Calculated properties

r²SCAN gives Ni2Te3 (space group R-3c, rhombohedral) a bulk modulus of 83 GPa.
r²SCAN gives Tb2Ge2O7 (space group Fd-3m) a bulk modulus of 218 GPa.
r²SCAN predicts that Ba5Nb5O14 (space group P2/m, monoclinic) has a bulk modulus of 159 GPa.
r²SCAN+rVV10 predicts that RbLiSe (space group P4/nmm, tetragonal) has a bulk modulus of 26 GPa.
r²SCAN gives K2PtAu3 (space group R-3m) a bulk modulus of 78 GPa.
r²SCAN predicts that LaIr2O6 (space group P-31m) has a bulk modulus of 151 GPa.
r²SCAN gives Zr3TeO8 (space group Pca21) a bulk modulus of 95 GPa.
r²SCAN+rVV10 predicts that TlCu3S2 (space group C2/m, monoclinic) has a bulk modulus of 58 GPa.
r²SCAN predicts that TaRu3 (space group Pm-3m, cubic) has a bulk modulus of 300 GPa.
r²SCAN predicts that Ti12O23(O2) (space group Cm, monoclinic) has a bulk modulus of 189 GPa.
r²SCAN gives Hf11Al3B16 (space group P-6m2, hexagonal) a bulk modulus of 197 GPa.
r²SCAN predicts that SiC (space group Cmc21, orthorhombic) has a bulk modulus of 217 GPa. Measurements on SiC (3C, F-43m) find a bulk modulus of 218 GPa (XRD).
r²SCAN predicts that Ca2CuGa3P4 (space group R3m, rhombohedral) has a bulk modulus of 76 GPa.
r²SCAN predicts that IrO3 (space group R-3c, rhombohedral) has a bulk modulus of 131 GPa.
r²SCAN gives Sc5HfN4 (space group C2/m) a bulk modulus of 152 GPa.
r²SCAN gives La3Lu2Ga3O12 garnet a bulk modulus of 145 GPa.